Calculations on gaseous GeH3F⁻ (doublet, anion of: fluorogermane) with ωB97X-D3(BJ) (remark: the ion is at best metastable) yield a maximum Hirshfeld atomic spin population for H of 0.17 and a Hirshfeld spin density on F of 0.14.

Calculations on gaseous GeH3Cl⁻ (doublet, anion of: chlorogermane) with ωB97X-D3(BJ) yield a maximum Hirshfeld atomic spin population for H of 0.12 and a Hirshfeld spin density on Cl of 0.21.